LDA gives MoO$_6$W in P2$_1$/m (remark: doubtful: it includes the strain energy of another functional's geometry) a formation energy of -2.42 eV per atom.